Calculated properties

NaSr4CuNi4Ga2Te4O24 in P-1, No. 2 was studied in r²SCAN+U, where its mass per unit volume equals 5.28 g/cm3, its formation energy ΔE_cp relative to the most competing phases equals 53 meV/atom and its Fermi-level density of states equals 0.02 per eV per atom. Sr17Ti14O45 in Pmm2 was studied in r²SCAN+U, where its mass per unit volume equals 4.85 g/cm3 and its formation energy ΔE_cp relative to the most competing phases equals 39 meV/atom. Within r²SCAN, TiOsIrGa in F-43m is found to have a mass per unit volume of 14.68 g/cm3, a formation energy ΔE_cp relative to the most competing phases of -39 meV/atom and an energy of cohesion of 6.42 eV/atom. Within r²SCAN+U, ZnFe7O12 in P-1, No. 2 is found to have a mass per unit volume of 5.31 g/cm3. tricalcium dinitride (Ca3N2) in P-3m1, No. 164 was studied in r²SCAN, where its mass per unit volume equals 2.88 g/cm3, its formation energy ΔE_cp relative to the most competing phases equals 87 meV/atom and its energy of cohesion equals 4.04 eV/atom. Experiment gives Ca3N2 (Ia-3) a density of 2.63 g/cm³ (288 to 298 K). Within r²SCAN+rVV10, Na2HgTe in Fm-3m, No. 225 is found to have a mass per unit volume of 5.82 g/cm3, a formation energy ΔE_cp relative to the most competing phases of 64 meV/atom and an energy of cohesion of 2.14 eV/atom. Within r²SCAN, BaTh10MgP12 in P6_3/mmc, No. 194 is found to have a mass per unit volume of 7.73 g/cm3, a formation energy ΔE_cp relative to the most competing phases of 27 meV/atom, an energy of cohesion of 5.95 eV/atom and a Fermi-level density of states of 0.44 per eV per atom. Cu2SiSe3 in Cc, No. 9 was studied in r²SCAN, where its mass per unit volume equals 5.24 g/cm3, its formation energy ΔE_cp relative to the most competing phases equals 32 meV/atom and its energy of cohesion equals 3.68 eV/atom. Measurements on Cu2SiSe3 (Cc) find a density of 5.15 g/cm³ (β, monoclinic). Within r²SCAN, Ca2Nb3Ge4 in P2_1/c, No. 14 is found to have a mass per unit volume of 6.25 g/cm3, an energy of cohesion of 4.90 eV/atom and a Fermi-level density of states of 0.556 per eV per atom. Within r²SCAN+D4, dibismuth tritelluride (Bi2Te3) in P-31c, No. 163 is found to have a mass per unit volume of 7.18 g/cm3 and a formation energy ΔE_cp relative to the most competing phases of 13 meV/atom. As measured, Bi2Te3 (tetradymite, R-3m) has a density of 7.7 g/cm³. CsSr2Nb3O10 in P4/mmm was studied in r²SCAN, where its mass per unit volume equals 5.17 g/cm3, its formation energy ΔE_cp relative to the most competing phases equals -13 meV/atom and its energy of cohesion equals 6.32 eV/atom. Within r²SCAN, KCo7AlAs24 in R3, No. 146 is found to have a mass per unit volume of 6.55 g/cm3, a formation energy ΔE_cp relative to the most competing phases of 66 meV/atom, an energy of cohesion of 3.48 eV/atom and a Fermi-level density of states of 0.22 per eV per atom. Within r²SCAN, Rb2Zn2ThSeS4 in Cmc2_1, No. 36 is found to have a mass per unit volume of 4.43 g/cm3, a formation energy ΔE_cp relative to the most competing phases of 35 meV/atom and an energy of cohesion of 3.98 eV/atom. EuTi16Ge15O48 in R3, No. 146 was studied in r²SCAN+U+rVV10, where its mass per unit volume equals 4.23 g/cm3 and its formation energy ΔE_cp relative to the most competing phases equals 122 meV/atom. Within r²SCAN+rVV10, Ag2CuAsO4 in P1, No. 1 is found to have a mass per unit volume of 6.59 g/cm3, a formation energy ΔE_cp relative to the most competing phases of 74 meV/atom and an energy of cohesion of 3.91 eV/atom. Cu24PbGe7 in Imm2, No. 44 was studied in r²SCAN, where its mass per unit volume equals 9.15 g/cm3, its formation energy ΔE_cp relative to the most competing phases equals 51 meV/atom, its energy of cohesion equals 3.81 eV/atom and its Fermi-level density of states equals 0.26 per eV per atom. GdBi6InGe4Te15 in P3, No. 143 was studied in r²SCAN+rVV10, where its mass per unit volume equals 7.13 g/cm3, its formation energy ΔE_cp relative to the most competing phases equals 54 meV/atom and its energy of cohesion equals 3.12 eV/atom. Cu7GaAl6O14 in R-3 was studied in r²SCAN, where its mass per unit volume equals 5.32 g/cm3, its formation energy ΔE_cp relative to the most competing phases equals 4 meV/atom and its energy of cohesion equals 5.44 eV/atom. Tl2CaCdF6 in P4/mmm was studied in r²SCAN+rVV10, where its mass per unit volume equals 6.78 g/cm3, its formation energy ΔE_cp relative to the most competing phases equals 22 meV/atom and its energy of cohesion equals 4.12 eV/atom. AgHf2Te2 in I4/mmm, No. 139 was studied in r²SCAN+D4, where its mass per unit volume equals 9.86 g/cm3 and its Fermi-level density of states equals 0.293 per eV per atom. Within GGA-PBEsol, MgNiIr in Imma, No. 74 is found to have a mass per unit volume of 10.61 g/cm3, a formation energy ΔE_cp relative to the most competing phases of 18 meV/atom and a Fermi-level density of states of 0.74 per eV per atom. LiAu3Hf2O6 in C2/m was studied in r²SCAN, where its mass per unit volume equals 10.48 g/cm3, its formation energy ΔE_cp relative to the most competing phases equals 100 meV/atom and its energy of cohesion equals 5.61 eV/atom. Within r²SCAN+rVV10, PbO2 in P-3m1 is found to have a mass per unit volume of 9.25 g/cm3, a formation energy ΔE_cp relative to the most competing phases of 157 meV/atom and an energy of cohesion of 3.81 eV/atom. Experiment gives PbO2 (P42/mnm) a cohesive energy of 3.34 eV per atom (heats of formation). Experiment gives PbO2 (plattnerite, P42/mnm) a density of 9.64 g/cm³. Ba7Ca8AgO16 in Pm, No. 6 was studied in r²SCAN, where its mass per unit volume equals 4.91 g/cm3, its formation energy ΔE_cp relative to the most competing phases equals 119 meV/atom and its energy of cohesion equals 5.21 eV/atom. Within r²SCAN, Mg2NiRhAs2 in P-4m2 is found to have a mass per unit volume of 6.01 g/cm3, a formation energy ΔE_cp relative to the most competing phases of 164 meV/atom, an energy of cohesion of 3.67 eV/atom and a Fermi-level density of states of 0.54 per eV per atom. LiZnGaS3 in Cm was studied in r²SCAN+rVV10, where its mass per unit volume equals 3.38 g/cm3, its formation energy ΔE_cp relative to the most competing phases equals 27 meV/atom and its energy of cohesion equals 3.68 eV/atom. Within r²SCAN+U, CsNaMnAs2O6 in P21 is found to have a mass per unit volume of 3.74 g/cm3. Fe2Al3Si in Fd-3m, No. 227 was studied in r²SCAN, where its mass per unit volume equals 4.75 g/cm3, its formation energy ΔE_cp relative to the most competing phases equals 8 meV/atom, its energy of cohesion equals 4.38 eV/atom and its Fermi-level density of states equals 0.32 per eV per atom. Within r²SCAN, CsSrRu2Rh2As4 in P-4m2, No. 115 is found to have a mass per unit volume of 6.93 g/cm3, a formation energy ΔE_cp relative to the most competing phases of -4 meV/atom, an energy of cohesion of 4.51 eV/atom and a Fermi-level density of states of 0.19 per eV per atom. Tl2Pd3S4 in Fmmm, No. 69 was studied in r²SCAN, where its mass per unit volume equals 6.96 g/cm3, its formation energy ΔE_cp relative to the most competing phases equals 19 meV/atom and its energy of cohesion equals 3.60 eV/atom. cuprous phosphate (Cu3PO4) in Pmn2_1, No. 31 was studied in r²SCAN+U+rVV10, where its mass per unit volume equals 5.45 g/cm3 and its formation energy ΔE_cp relative to the most competing phases equals 46 meV/atom. molybdenum iron boride (Mo2FeB2) in P4/mbm, No. 127 was studied in r²SCAN, where its mass per unit volume equals 8.51 g/cm3, its formation energy ΔE_cp relative to the most competing phases equals -34 meV/atom, its energy of cohesion equals 6.10 eV/atom and its Fermi-level density of states equals 0.38 per eV per atom. Experimentally, Mo2FeB2 (P4/mbm) has a density of 8.441 g/cm³.